Calculated properties

| Compound | Space group | Theory | Result |
|---|---|---|---|
| triclinic Eu2SiO4(CO3) | #2 | DFT (r2SCAN) | hole mass (at 23° from [1−11]) 4.6 m_e; hole mass (at 21° from [111]) 4.8 m_e; hole mass (at 7° from c) 10 m_e |
| monoclinic C16H16N2O4Zn | #13 | r2SCAN+rVV10 | hole mass (along c) 19 m_e |
| tetragonal NaAcSe2 | #141 | r2SCAN+rVV10 | hole mass (in the ab plane) 0.96 m_e; hole mass (along c) 7.2 m_e |
| monoclinic Li3CeU2Se6 | #12 | DFT (r2SCAN) | hole mass (along b) 0.78 m_e; hole mass (along a) 0.78 m_e |
| orthorhombic Bi2Ga2Cr2O9 | #55 | r2SCAN+U | hole mass (along b) 1.5 m_e; hole mass (along a) 5.5 m_e |
| orthorhombic CsAu2PSe4 | #23 | r2SCAN+rVV10 | hole mass (along b) 0.46 m_e; hole mass (along c) 0.57 m_e; hole mass (along a) 2.1 m_e |
| Sc2Br3 | C2/m | r2SCAN+rVV10 | hole mass (at 24° from [101]) 2.1 m_e; hole mass (along b) 5.9 m_e; hole mass (at 7° from [10−1]) 27 m_e |
| K3Sr2UTe6 | C2/m | r2SCAN+rVV10 | hole mass (at 7° from a) 2.5 m_e; hole mass (along b) 4.0 m_e; hole mass (at 7° from the normal to the ab plane) 9.8 m_e |
| trigonal BaSrAg2As2 | #164 | r2SCAN+rVV10 | hole mass (in the ab plane) 0.13 m_e; hole mass (along c) 0.80 m_e |
| monoclinic InPaI6 | #12 | r2SCAN+rVV10 | hole mass (at 3° from [101]) 0.40 m_e; hole mass (at 5° from [10−1]) 0.97 m_e; hole mass (along b) 8.0 m_e |
| tetragonal Ag15Nb2V3S20 | #111 | r2SCAN+rVV10 | hole mass (in the ab plane) 0.66 m_e; hole mass (along c) 8.5 m_e |
| orthorhombic CaYCuTe2S | #63 | DFT (r2SCAN) | hole mass (along a) 0.46 m_e; hole mass (along b) 0.63 m_e; hole mass (along c) 0.89 m_e |